W(110) (clean surface), surface W atom (bonded to 10 W, and to O of the adsorbate; level with the adsorbate-free surface's top heavy atom; one of 6 alike) beside reacted RuO4 (split into Ru (on W) and 4 × O (on W)), coverage = 0.88/nm2 by r2SCAN ΔSCF on r2SCAN+rVV10 geometries (remark: its lab check passed, but had no case like this; other products may be lower) -> core-level W 4f7/2 binding energy (from the Fermi level, calibrated to one measured line) 31.26 eV, core-level W 4f7/2 binding-energy shift (relative to the substrate's own line) -0.13 eV, initial-state part of the W 4f7/2 shift (relative to the substrate's own line) 0.01 eV, final-state (screening) part of the W 4f7/2 shift (relative to the substrate's own line) -0.14 eV
hydroxylated α-cristobalite SiO₂(101) (single silanols, 4.9 OH/nm²), W atom (in F4HW; bonded to H and 4 F, and to 2 O of the surface) of the adsorbed product of the step O-WF5* + Si2H6 → O-WHF4* + SiH2(SiH3)F (earlier: WF6 binds at O-H and loses F as HF), coverage = 0.61/nm2 by r2SCAN ΔSCF on r2SCAN+rVV10 geometries (remark: its lab check passed, but had no case like this; its calibration, in a metal, may not carry over; the product may have lower forms; less sure, as electrons probably drifted into a level that the hole pulls down; functionals disagree widely; less sure for a transition metal in a compound) -> core-level W 4f7/2 binding energy (from the vacuum level of the adsorbate-free surface, calibrated to one measured line) 42.69 eV
monoclinic HfO2(010) between W(110) electrodes with 5.6 more O per nm², W atom (bonded to 2 O at 2.11 to 2.18 Å and 7 W at 2.64 to 3.23 Å; in the electrode's outer plane) in a stack by LAK ΔSCF on r2SCAN geometries (remark: atoms' shifts narrowly missed their lab check; one small model of the interface) -> core-level W 4f7/2 binding energy (from the Fermi level, calibrated to one measured line) 31.36 eV, core-level W 4f binding-energy shift (relative to the mean line inside the electrode) 0.20 eV